Calculations on orthorhombic In6Ni3La [Pmmn] with r²SCAN yield a ρ × λ (worst axis) of 36.8 ×10⁻¹⁶ Ω m². With r²SCAN, we obtain for rhombohedral Pt4CuS8 [R-3m] a ρ × λ (worst axis) of 77.4 ×10⁻¹⁶ Ω m². With r²SCAN, we obtain for hexagonal SnZr5 [P-62m] a ρ × λ (worst axis) of 25.9 ×10⁻¹⁶ Ω m². Calculations on monoclinic Ta6MnC3S6 [C2/m] with r²SCAN yield a ρ × λ (worst axis) of 188 ×10⁻¹⁶ Ω m².